At the r2SCAN+U level, Mg2MnWO6 in R3 shows a volume of 10.9 Å³/atom.
According to DFT (PBEsol), the (411) facet of intermetallic MoNi8 in I4/mmm, #139 (nonmagnetic calculation) has an electron work function of 4.95 eV.
According to an index that was given by hand, intermetallic TbPdIn in P-62m, #189 (gap: HSE06) (remark: with an index that was given by hand) has a reticle-induced offset in best focus between two pitches of 16.2 nm, a thickness for OD 3 at 193 nm of 68 nm, a contrast for dense lines and spaces on the mask of 93.8 %, a film RI at 193 nm of 0.80 and a thin-film extinction coefficient (k) at λ = 193 nm of 1.69.
At the r2SCAN+rVV10 level, the indium oxide In2O3 in Pnma, #62 shows a calculated Kane energy at the minimum direct band gap of 0.00 eV.
According to r2SCAN meta-GGA, the (110) facet of A15 PtV3 in Pm-3n, #223 has an E_surf of 2.79 J/m².
At the Boltzmann equation in r2SCAN level, Ag2HgSiSe2S2 in C2 shows a r2SCAN Boltzmann-equation mean phonon linewidth relative to frequency at 300 K of 14.49 %.
At the r2SCAN+rVV10 level, Ga2Cu2TeS3 in C2, #5 shows a net magnetic moment μ of 0.00 Bohr magnetons per atom.
At the r2SCAN meta-GGA level, the strontium aluminum germanide Sr2Al3Ge in P-6m2, #187 shows a volume of 26.9 Å³/atom.
According to vdW-DF-cx, EuGe2-type CaSi2 has a net magnetic moment μ of 0.00 Bohr magnetons per atom.
According to r2SCAN meta-GGA, the (10-12) facet of Zr2BSb in P63/mmc, #194 has an E_surf of 1.65 J/m².
According to HSE06+D3, ZnCuAgSiTe4 in I-4, #82 has a calculated minimum direct band gap of 1.13 eV, a theoretical density of 5.97 g cm⁻³ and an energy relative to competing phases of 23 meV/atom.
At the BSE on r2SCAN level, the cesium platinum fluoride Cs2PtF6 in P-3m1, #164 shows a linear dichroism in F K-edge XAS of 0.42 Mb and an energy of the first F K-edge peak below the conduction band minimum (BSE) of 4.5 eV.